Simulation summary

Crystal & Symmetry & System & Method & Remark & Result \\
\hline
reaction MoCp2* → Mo(cyclo[CCHCHCHCH])(Cp)* + H* on Mo/Si-terminated tetragonal MoSi2(110) & - & - & harmonic transition-state theory on RPBE//rev-vdW-DF2 & - & log10 of the forward rate constant in s⁻¹ at 200 °C 9.3; log10 of the forward rate constant in s⁻¹ at 300 °C 9.9; log10 of the forward rate constant in s⁻¹ at 400 °C 10.4 \\
the gas-phase ligand exchange HfH2F2 + BH3 → HfH3F + BH2F & - & - & PW6B95-D3(BJ)//ωB97X-D3(BJ) & not checked against measurements & ΔHr(T = 298 K) 89.6 kJ mol⁻¹ \\
HCN* → CH* + N* on Si-terminated NbSi2(10-12) with 3.9 Si/nm² preadsorbed & - & lateral cell area: 1.53 nm² & RPBE//rev-vdW-DF2 & the search may have missed a lower arrangement of the layer & intrinsic activation energy of the surface step, from the adsorbed reactant 1.07 eV; ETS relative to the gas-phase reactant 0.39 eV \\
MgZnO2, Pmc2₁ phase, with 6.25% of Mg replaced by Ta (1.3 × 10^21 cm^-3) & - & ordered alloy, periodic array of neutral dopants, at the undoped r2SCAN lattice, site symmetry 1, no spin-orbit coupling & r²SCAN & not checked against measurements; another form is close in energy, and other methods may prefer it & calculated mean energy of the Ta d level in the gap (above the valence band edge) 2.18 eV; calculated bottom of the Ta d level in the gap (above the valence band edge) 2.12 eV; calculated top of the Ta d level in the gap (above the valence band edge) 2.23 eV; filling of the Ta d level in the gap 100 %; share on Ta of the Ta d level in the gap 29 % \\
wurtzite AlN & No. 186 & Sb-for-N substitution (Sb_N), μ_tot(q = +6) = 0 μB, μ_tot(q = +5) = 1 μB & r²SCAN & one charge is never the lowest (negative U); an unsure charge correction; such values missed their lab check & PL band width W(0 K) for electron capture by the +6 state 0.52 eV \\
amorphous phase of In-Ga-Zn-O with 3:1:1 cation stoichiometry & - & O atom (bonded to 3 In and 1 Zn; 3.03 Å from the defect) at an O vacancy holding two H (charge 0; as two H on metals; the missing O was bonded to 3 In and 1 Zn; nearest metals In at 2.1 Å, In at 2.1 Å, Zn at 2.3 Å, In at 2.5 Å and Zn at 2.9 Å) & r²SCAN & not checked against measurements; a learned potential made the glass; with the core hole its sign may differ & O 1s XPS binding energy shift (initial-state approximation) referenced to the mean of all O sites in the defect-free film -0.09 eV; initial-state O 1s core-level binding energy shift relative to the same atom in the defect-free structure 0.05 eV \\
bilayer of GaSe-type Ga2SSe (S-Ga-Ga-Se from the bottom) on HfS2 sliding from AbC AccA to AbC BaaB stacking & - & site letters run upward, cations lowercase and anions uppercase, layers constrained to equal in-plane lattice constants & rev-vdW-DF2 & not checked against measurements & lattice constant a 3.654 angstrom; change in the electrostatic potential jump, upper minus lower vacuum -50.7 mV; switchable vertical polarization in 2D (half the absolute difference in areal dipole density between the two states) 0.224 pC/m \\
hexagonal GeO2 & - & pair made of an Al-for-Ge substitution and an Al-for-Ge substitution (Al_Ge–Al_Ge), energetically preferred configuration in each charge state & HSE & not checked against measurements & ΔV_rel (q = -1, EF = EV) 11.0 Å³; relaxation volume in charge state -1 with the Fermi level at the conduction band minimum 2.0 Å³ \\
H/Si(110) at a coverage of one H on every top-layer Si atom & - & etch step (*Si)(*SiH)2Si(OH) + HF(g) → (*SiH)2SiF(OH) + *SiH (HF breaking the Si-Si back bond), 1.25 nm² slab model & HSE06-D3(BJ)//r2SCAN+rVV10 with a ωB97M-V cluster correction & r2SCAN+rVV10 missed its lab check on barriers & intrinsic activation barrier (referenced to the adsorbed reactants) 2.11 eV; transition-state energy relative to the separated reactants 1.70 eV; ΔE‡_rev 2.67 eV \\
amorphous Ga-Zn oxide (Ga:Zn = 5:1) & - & O atom (neighbours Ga at 1.83 Å (which has 4 O), Ga at 1.85 Å (4 O), Zn at 2.04 Å (4 O)), defect-free, quenched sample 2, 1 eV broadening, energy scale calibrated to ZnO's measured peak & r2SCAN with a full core hole & not checked against measurements; a learned potential made the glass & oxygen K-edge photoabsorption cross section at peak 1 of 2 1.12 Mb; O K-edge XAS peak cross-section (peak 2 of 2) 0.49 Mb \\
bare Ge(111), with adatoms and rest atoms (2×2) & - & etch step F2(g) → 2 F (each on 1 Ge) (F2 breaking its F-F bond), 1.66 nm² cell & r2SCAN+rVV10 & - & change in surface-normal dipole per cell with products adsorbed vs. the pre-reaction surface (outward positive) -0.45 e Å \\
amorphous InGaZnO4 quenched at 270 K/ps & - & O vacancy holding one H (charge 0; as H on metal; the missing O was bonded to 1 In and 2 Ga; nearest metals Ga at 1.7 Å, Ga at 1.7 Å, Zn at 2.9 Å, In at 3.4 Å and Zn at 3.5 Å) & r²SCAN & not checked against measurements; a learned potential made the glass; this form is never the stable one in HSE06 & rms EPR linewidth ΔB_rms (whole pattern, In, Ga and H hyperfine structure) 382.4 mT; root-mean-square width of the entire electron spin resonance spectrum arising from indium, gallium and hydrogen hyperfine interactions (neglecting the nucleus that broadens it most) 11.6 mT; fractional spin participation ratio in a supercell of approximately 170 atoms 0.045 \\
zinc-blende GaAs & - & pair made of a Mg-for-Ga substitution and an interstitial H atom (Mg_Ga–H_i), energetically preferred configuration in each charge state & HSE & the pair may not be bound; a charge isn't stable at this strain & defect level E(0/-2) − Ev, hydrostatic strain with ΔV/V₀ = +1.5% 1.328 eV; defect level E(0/-2) − Ev in the most stable orientation, uniaxially stressed along [110] to +1% strain 1.276 eV \\
BN & F-43m & Cr on B's site, net spin 2 μB at charge +1 and 3 μB at charge 0 & HSE & such values missed their lab check & Franck–Condon relaxation energy in charge state +1 after a vertical transition from charge state 0 0.64 eV; Huang–Rhys factor in charge state +1, starting from the geometry of charge state 0 8.6; accepting-mode phonon energy ħΩ for charge state +1, along the +1/0 configuration coordinate 64 meV; Franck–Condon relaxation energy in charge state 0 after a vertical transition from charge state +1 0.65 eV; Huang–Rhys factor in charge state 0, starting from the geometry of charge state +1 8.5; accepting-mode phonon energy ħΩ for charge state 0, along the +1/0 configuration coordinate 66 meV \\
amorphous InGaO_x (In/Ga = 1/5) & - & Ga atom (bonded to 4 O; 3.00 Å from the defect) at interstitial H (charge -1; as H on metal; nearest metals Ga at 1.5 Å, Ga at 3.0 Å, Ga at 3.0 Å, Ga at 3.2 Å and Ga at 3.3 Å) & HSE06 on r2SCAN geometries & such values missed their lab check; a learned potential made the glass; usually not the lowest form at this charge; the sign means little, as η is near 1 & quadrupole interaction constant C_Q of the ⁷¹Ga nucleus 15.2 MHz \\
hydroxylated m-HfO2(-111) slab with 2.3 singly coordinated and 2.3 bridge-bonded OH groups per nm² of surface & - & O atom (bonded to C) of intact adsorbed Co(CO)3(NO), areal coverage of 0.76 per square nanometer & r2SCAN ΔSCF on r2SCAN+rVV10 geometries & its lab check passed, but had no case like this; a bond of the surface opens & binding energy Eb of the oxygen 1s level with respect to the vacuum level of the surface without adsorbates (calibrated to one measured line) 538.36 eV; O 1s relative binding energy (substrate line set to zero) 3.15 eV; O 1s initial-state shift vs. the substrate line 2.31 eV; final-state contribution to the O 1s core-level shift relative to the substrate peak 0.84 eV \\
α-quartz SiO2(10-10) surface with 7.6 vicinal Si-OH groups per nm² & - & etch step (*O)SiF3 + HF(g) + NH3(g) → *OH + NH3(g) + SiF4(g) (HF breaking the last Si-O back bond, with NH3 as the proton's relay; once the site has reacted with 2 HF), 1.31 nm² slab model & r2SCAN+rVV10 & not checked against measurements; a better way to the gas may need less & E(both gaseous products desorbed) − E(both adsorbed) 1.18 eV \\
hydroxylated α-Al2O3(0001) with 15.3 bridging OH/nm² & - & reaction O-H* + VO(OiPr)3 → O-VO(OiPr)2* + iPrOH (first ligand exchange), lateral cell area of 1.37 nm² & RPBE//r2SCAN+rVV10 & r2SCAN+rVV10 missed its lab check on barriers & transition-state energy relative to the adsorbed state 1.32 eV; transition-state energy relative to the separated reactants 1.94 eV; reverse barrier from the adsorbed products 0.57 eV; Ea,overall incl. desorption (largest energy increase from any state to a later one) 1.94 eV \\
Sc solute at the bcc Mo Σ17(530)[001] STGB & - & taking the place of molybdenum atoms, 3.46 solute atoms per square nanometre & r2SCAN + Landauer transport & this method missed its lab check on pure metals' clean boundaries; may not be converged & solute contribution to the specific grain boundary resistance 0.058 fΩ m²; specific resistance (resistance × area) 0.919 fΩ m²; mean probability of electron backscattering at the interface 52.4 %; conductance per area from the Landauer formula 0.5708 ×10¹⁵ S/m² \\
the reaction CH3OH* → CH3* + OH* on Ir(211) precovered with 1.6 acac per nm² & - & 1.82 nm² cell, acac: acetylacetonate & RPBE//rev-vdW-DF2 & not checked against measurements; the layer has a lower arrangement that the search missed; the search may have missed a lower arrangement of the layer & reaction energy with each species adsorbed separately -0.89 eV \\
adsorbed Ta monomer at a type-B step (triangular microfacet) on Os(0001) & - & - & transition-state theory on RPBE with r2SCAN+rVV10's prefactor & the same calculation in r2SCAN+rVV10 missed its lab check on barriers & k_hop,down per path (T = 25 °C) 3.7e-06 s⁻¹; k_hop,down per path (T = 100 °C) 0.014 s⁻¹; k_hop,down per path (T = 250 °C) 170 s⁻¹; k_hop,down per path (T = 400 °C) 31000 s⁻¹ \\
CdTe & No. 216 & shear plane (001), shear direction [100], remaining stresses zero & r²SCAN & - & relative volume change at 1.4% shear strain 0.0 %; relative volume change at 3.5% shear strain 0.0 %; relative volume change at 7% shear strain -0.2 %; relative volume change at 10.5% shear strain -0.3 %; relative volume change at 14% shear strain -0.6 %; relative volume change at 17.5% shear strain -0.9 % \\
elementary step *NiCl → *Ni + *Cl on the Al-terminated (100) surface of NiAl & - & - & r2SCAN+rVV10//rev-vdW-DF2 & this method puts whole depositions too far uphill & reaction energy with each species adsorbed separately 0.07 eV \\
Si2H6 on a suspended single layer of WS2 & - & molecularly adsorbed at 0.72 per nm² & rev-vdW-DF2//r2SCAN+rVV10 & not checked against measurements & adsorption energy, negative when adsorption is favourable -0.29 eV \\
gaseous In(OAc) & - & name: (acetato)indium & G0W0@ωB97X-D3(BJ)//ωB97X-D3(BJ) & not checked against measurements & ionization energy of occupied level 8, counted from the highest, degenerate levels grouped 15.8 eV; ionization energy of occupied level 9, counted from the highest, degenerate levels grouped 18.0 eV; ionization energy of occupied level 10, counted from the highest, degenerate levels grouped 24.0 eV; ionization energy of occupied level 11, counted from the highest, degenerate levels grouped 24.3 eV; ionization energy of occupied level 12, counted from the highest, degenerate levels grouped 24.5 eV; ionization energy of occupied level 13, counted from the highest, degenerate levels grouped 29.7 eV \\
amorphous phase of In-Ga-Zn-O with 1:1:4 cation stoichiometry & - & O atom (bonded to 2 In and 2 Zn; 3.07 Å from the defect) at an O vacancy holding two H (charge 0; as two H on metals; the missing O was bonded to 1 In, 1 Ga and 2 Zn; nearest metals Ga at 1.8 Å, Zn at 2.1 Å, In at 2.4 Å, Zn at 2.6 Å and Ga at 3.3 Å) & HSE06 on r2SCAN geometries & such values missed their lab check; a learned potential made the glass; the sign means little, as η is near 1 & ¹⁷O quadrupolar coupling constant C_Q 2.50 MHz \\
Cl-covered Si0.5Ge0.5(100) surface (2×1, 1 Cl on each dimer atom) & - & etch step H(g) → H (on the site's neighbour Ge), with the surface's Si-Ge parted (the first reaction of H• near the Si-Ge back bond of (*Ge)2SiCl2; once the site has reacted with 1 Cl2), near the site: one Ge that starts bonded to Si at 2.37, Si at 2.39, Si at 2.42 and Ge at 2.47 Å, 1.22 nm² cell & transition-state theory on r2SCAN+rVV10 & this method missed its lab check on barriers; another bond may react more easily; includes the strain of a crowded layer; one random arrangement of the alloy; semilocal DFT tends to lower or remove radicals' barriers; the saddle may be that of another motion & log10 of the rate of passage through the TS in s⁻¹ per free site from the gas-phase reactant at 1 Torr and 25 °C 5.5; log10 of the rate of passage through the TS in s⁻¹ per free site from the gas-phase reactant at 1 Torr and 250 °C 5.4; log10 of the rate of passage through the TS in s⁻¹ per free site from the gas-phase reactant at 1 Torr and 600 °C 5.3 \\
NO on the Si/Ti-terminated C54 TiSi2(131) surface (a < b < c setting) & - & - & rev-vdW-DF2 & - & vibrational zero-point energy change accompanying adsorption 0.06 eV; net QTAIM charge on the adsorbate -1.71 e; work function change upon adsorption at one adsorbate per 1.11 nm² 0.37 eV; highest harmonic vibrational frequency of the adsorbate 916 cm^-1 \\
Si vacancy with added 3 H near the interface of nitrided SiO2 on 4H-SiC(11-20) & - & 2.2 Å into the 4H-SiC from interface 1 & HISS & one site in one model; one charge is only metastable; the defect moves or rebonds away from this site; includes a wider rearrangement of the stack; its depth differs with its charge; the same calculation in HSE06 missed its lab check & Fermi level above the 4H-SiC VBM at which charge states +3 and +1 have equal formation energy -0.30 eV; Fermi level above the 4H-SiC VBM at which charge states +2 and +1 have equal formation energy -1.19 eV \\
bixbyite Y2O3 & - & Ni-for-Y substitution (Ni_Y), charge -2, spin 1/2, on the Y site with 6 O at a mean 2.28 Å, about C1 symmetry, nucleus: O with 1 Ni at 2.01 Å and 3 Y at 2.22 to 2.31 Å, 2.01 Å from the atom with the most spin & DD-PBE0 on HSE06 geometries & - & Fermi contact hyperfine coupling a_iso of ¹⁷O -7.88 MHz; ¹⁷O dipolar hyperfine coupling T (A∥ = a_iso + 2T) -2.56 MHz; ¹⁷O NQCC -2.07 MHz; Voronoi spin population of the atom 0.004 electrons \\
interstitial fluorine in amorphous gallium zinc oxide (Ga:Zn = 2:1) & - & electron chemical potential at the CBM, ½F2 as the reservoir & DD-PBE0 & a learned potential made the glass; not checked against measurements & standard deviation of the site-dependent formation energy for the charge state q = -1 0.34 eV \\
amorphous GaZnO_x (Ga/Zn = 1/2) & - & O atom (neighbours Ga at 1.84 Å (which has 4 O), Zn at 1.91 Å (3 O), Zn at 1.92 Å (4 O); 3.41 Å from the defect) at an O vacancy (charge +2; the missing O was bonded to 1 Ga and 3 Zn; nearest metals Zn at 2.3 Å, Zn at 2.8 Å, Zn at 3.3 Å, Zn at 3.3 Å and Zn at 3.6 Å) & r2SCAN ΔSCF & not checked against measurements; a learned potential made the glass; includes a lasting rearrangement of the glass; without the cell's charged background, about 0.2 eV higher per unit of positive charge & ΔBE(O 1s) relative to the O mean in the defect-free film 0.27 eV \\